LAK on r²SCAN geometries gives an O atom (bonded to 2 In and 1 Zn; 3.02 Å from the defect) at an O vacancy holding two H (charge 0; as two H on metals; the missing O was bonded to 3 In; nearest metals In at 1.7 Å, In at 2.3 Å, In at 2.3 Å, In at 3.1 Å and In at 3.6 Å) in amorphous phase of In-Ga-Zn-O with 10:1:1 cation stoichiometry (remark: such values missed their lab check; a learned potential made the glass) a quadrupole coupling C_Q of ¹⁷O of 4.13 MHz. r2SCAN meta-GGA gives an O atom (bonded to 2 In and 2 Zn; 2.74 Å from the defect) at an O vacancy (charge 0; the missing O was bonded to 1 In and 2 Ga; nearest metals Ga at 1.6 Å, Ga at 1.8 Å, In at 2.3 Å, Zn at 2.9 Å and Zn at 3.0 Å) in InGaZnO$_{4}$ in the amorphous phase (remark: not checked against measurements; a learned potential made the glass; with the core hole its sign may differ) an initial-state O 1s binding-energy shift (relative to its element's mean in the defect-free film) of 0.34 eV and an initial-state O 1s binding-energy shift (relative to the same atom without the defect) of 0.25 eV. r²SCAN+rVV10 gives Hf$_{0.5}$Zr$_{0.5}$O$_{2}$:Ga,Sc (P21/c monoclinic), Ga on 6.25% and Sc on 6.25% of cation sites, compensating vacancies on 3.12% of O sites (fully relaxed Hf$_{14}$Zr$_{14}$Ga$_{2}$Sc$_{2}$O$_{62}$ supercell, one special quasi-random structure) a monoclinic angle of 98.8 degrees and a volume per cation site of 34.29 Å³. r2SCAN meta-GGA gives the O-doped (11$\bar{2}$2)[1$\bar{1}$00] symmetric tilt GB in hcp Ru (Ru-site substitution at the loosest site, GB area per solute 0.95 nm²) (remark: this method missed its lab check; the solute relaxes over 1 Å off that site) a segregation energy from an interstitial site in bulk Ru (negative if bound) of 0.08 eV. r²SCAN+rVV10//rev-vdW-DF2 predicts that the reaction Ti(CH3NCH2)* → Ti* + CH3NCH2* on Si-terminated C54-TiSi2(111) (remark: the same calculation in rev-vdW-DF2 missed its lab check; the saddle has no imaginary mode on a rigid slab; an earlier saddle may be higher) has an activation barrier from the adsorbed reactant of 0.95 eV. r²SCAN on r²SCAN+rVV10 geometries predicts that a surface Ir atom (bonded to H and 9 Ir, and to C of the adsorbate; 1.2 Å below the adsorbate-free surface's top heavy atom) beside intact adsorbed CH2 on Ir(111), with a quarter layer of O in fcc hollows (2×2) (coverage 0.98 per nm²) (remark: partly dissociated, with a bond stretched by over 18%; at best metastable, as a reacted form is lower) has a Bader charge of Ir (ground state) of 0.05 e and a Bader charge of Ir (with the core hole, counting its charge) of -0.10 e. DFT-LDA predicts that w-AlN:B with B at 25% of cation sites (zero stress, one Al$_{36}$B$_{12}$N$_{48}$ special quasirandom structure (SQS), single-domain) (remark: the same calculation in r2SCAN+rVV10 missed its lab check) has a piezoelectric constant d33 of 4.4 pm/V, a piezoelectric constant d31 of -2.4 pm/V, a piezoelectric constant d15 of -1.9 pm/V and a piezoelectric constant d33,f of a clamped film (along c) of 2.92 pm/V. ωB97M-V/SMD//B3LYP-D4 predicts that the breaking of the Si-O bond in a cluster model of SiO$_{2}$, Si(OSiH$_{3}$)$_{2}$(OH)-OH, on reaction with F⁻ in the aqueous phase (explicit solvation by 3 further H2O, 1 mol dm⁻³ etchant, by an associative mechanism) (remark: this method missed its lab check) has an electronic energy of the reactant complex relative to the separated reactants of -61.4 kJ/mol, an electronic energy of the first transition state relative to the separated reactants (Si-F forms) of -44.6 kJ/mol, an electronic energy of the intermediate relative to the separated reactants (adduct) of -61.8 kJ/mol, an electronic energy of the second transition state relative to the separated reactants (Si-O breaks and 2 H transfers) of 6.2 kJ/mol and an electronic energy of the product complex relative to the separated reactants of -44.8 kJ/mol. DFT-LDA gives 4L-MoSe$_{2}$ with stacking order AbA-BaB-AcA-CaC (sites labeled bottom to top, uppercase for anions and lowercase for cations) (remark: not checked against measurements; the LDA lacks long-range dispersion) an interlayer binding energy (per interface) of 13.35 meV/Å². HSE06-D3(BJ)//r²SCAN+rVV10 with a ωB97M-V cluster correction predicts that the etch step H(g) → H (on the site's own Si), with the surface's Si-Si (the named bond) parted (the first reaction of H• near the Si-Si back bond of (*Si)2SiCl2; once the site has reacted with 1 Cl2) on Si(111), with one Cl on each top Si atom (1.15 nm² cell) (remark: r2SCAN+rVV10 missed its lab check on barriers; an adsorbed atom starts beneath the surface; another bond may react more easily; includes the strain of a crowded layer; semilocal DFT tends to lower or remove radicals' barriers; the path was followed in a higher electronic state) has an activation barrier (from the adsorbed state) of 0.23 eV, a transition-state energy (relative to the separated reactants) of 0.25 eV and an overall barrier (largest rise from any state to a later one) of 0.25 eV. rev-vdW-DF2 gives the reaction Rh(C2H4)2(acac)* + O* → Rh(C2H4)2* + CH3C(O)2CHC(CH3)O* on Rh(211) (acac: acetylacetonate) (remark: this method puts whole depositions too far uphill; a pose with a barely broken bond is lower) a reaction energy (each species adsorbed separately) of -0.59 eV. r²SCAN+rVV10 on rescaled r²SCAN geometries predicts that the F interstitial (F$_{\mathrm{i}}$) in palladium silicide (P$\bar{6}$2m) (HF and H$_{2}$ partial pressures of 1 bar each, compound formation neglected) (remark: not checked against measurements) has a log10 of the solubility in F atoms per host atom (100 °C) of -24.7, a log10 of the solubility in F atoms per host atom (400 °C) of -15.8 and a log10 of the solubility in F atoms per host atom (800 °C) of -11.5. RPBE//rev-vdW-DF2 gives the reaction Ni(iPr-dad)2(g) + 2 SiH3Cl(g) → NiSi(s) + 10/3 CH3CHCH2(g) + SiCl2(g) + 2 CH3CN(g) + 2 HCN(g) + 5 H2(g) (iPr-dad: 1,4-diisopropyl-1,4-diazabutadiene) (remark: this method missed its lab check, putting depositions too far uphill) an electronic reaction energy of 4.35 eV, a reaction free energy with each gas at 1 bar (200 °C) of -4.58 eV, a reaction free energy with each gas at 1 bar (300 °C) of -6.19 eV and a reaction free energy with each gas at 1 bar (400 °C) of -7.81 eV. ωB97M-V//ωB97X-D3(BJ) gives the gas-phase dissociation Mo(cod)(CO)4 → Mo(cod)(CO)3 + CO (cod: 1,5-cyclooctadiene) (remark: not checked against measurements) a bond dissociation energy at 0 K of 1.51 eV. HSE06 ΔSCF on r²SCAN+rVV10 geometries gives a Hf atom (in C6H18HfN3; bonded to 3 N, and to 3 O of the surface) of the adsorbed product of the step Hf(NMe2)4 → Hf(NMe2)3* + NMe2* on bare anatase TiO2(101) (coverage 0.86 per nm²) (remark: not checked against measurements; the product may have lower forms; less sure for a transition metal in a compound) a core-level Hf 4f7/2 binding-energy shift (relative to Hf bonded to 4 N in gaseous Hf(NMe2)4) of 1.59 eV. B2GP-PLYP-D3(BJ)//ωB97X-D3(BJ) gives H atom elimination from V(O)H$_{2}$ upon gas-phase electron capture to leave the V(O)H⁻ anion (remark: not checked against measurements) a thermochemical threshold energy at 0 K of 1.35 eV. r²SCAN on r²SCAN+rVV10 geometries gives a free-standing (111) film of 5 cation layers cut from polar orthorhombic (Pca21) ZrO2 (polar axis c, 1×2 cell, with 3 × (OH⁻ added on the positive face and H⁺ added on the negative face) per 92 Å² cell) (remark: not checked against measurements; sensitive to the arrangement of H) a vacuum level at the polarization's positive face minus that at its negative face of 0.66 eV. rev-vdW-DF2 gives the elementary reaction Al(CH$_{3}$)$_{3}$* → Al(CH$_{3}$)$_{2}$* + CH$_{3}$* on the Al-terminated (001) surface of θ-phase CuAl$_{2}$ with chlorine preadsorbed at 5.5 atoms/nm² (A = 1.46 nm²) (remark: this method missed its lab check on clean surfaces' barriers; the surface itself rearranges; the layer rearranges into a higher form than its reference, and a lower one may exist; it binds differently on the clean surface) an energy of the transition state less that on the clean surface, both relative to the gas of 0.49 eV. r²SCAN+rVV10//rev-vdW-DF2 gives the reaction Al(CH3)2Cl* → Al(CH3)Cl* + CH3* on Al-terminated γ-TiAl(110) (remark: this method puts whole depositions too far uphill; the slab's lower magnetic state isn't used) a reaction energy (each species adsorbed separately) of 0.09 eV. ωB97X-D3(BJ) gives gaseous AlBr2⁺ (singlet, cation of: aluminium dibromide) a harmonic wavenumber (mode 1 of 4 in ascending order) of 117 cm-1, a harmonic wavenumber (mode 2 of 4 in ascending order) of 120 cm-1, a harmonic wavenumber (mode 3 of 4 in ascending order) of 267 cm-1 and a harmonic wavenumber (mode 4 of 4 in ascending order) of 694 cm-1. scalar-relativistic r²SCAN predicts that an isolated pair of neutral Ti and Sr atoms (lowest electronic state found) has a highest occupied orbital energy (0.25 Å apart) of -2.41 eV, a highest occupied orbital energy (0.3 Å apart) of -3.90 eV, a highest occupied orbital energy (0.35 Å apart) of -3.51 eV, a highest occupied orbital energy (0.4 Å apart) of -3.32 eV, a highest occupied orbital energy (0.45 Å apart) of -3.37 eV and a highest occupied orbital energy (0.5 Å apart) of -3.53 eV. RPBE//r²SCAN+rVV10 predicts that the etch step *OH + *OH → *O + H2O(g) (H2O forming from OH and a neighbouring OH; once the site has reacted with 2 HCl) on clean w-ZnO(10$\bar{1}$0) (cell area 1.34 nm²) (remark: not checked against measurements; a better way to the gas may need less) has a desorption energy of the gaseous product of 0.87 eV. CCSD(T) with measured sublimation enthalpies predicts that the reaction Mo(CH2CHCHCH2)3(g) + 12 O2(g) → Mo(s) + 12 CO2(g) + 9 H2(g) has a reaction enthalpy at 298 K of -52.84 eV. r2SCAN meta-GGA predicts that Cu self-diffusion along the coincidence interface of Cu(111) with N-terminated TiN(111) (surface cell ratio 4:3, misorientation 30°, ε1 = -2.4% and ε2 = -2.4% in TiN) (remark: this method missed its lab check; an idealized interface; may depend on the cell's width) has a formation energy of the Cu vacancy of 0.29 eV and a formation energy of the Cu self-interstitial of 2.53 eV.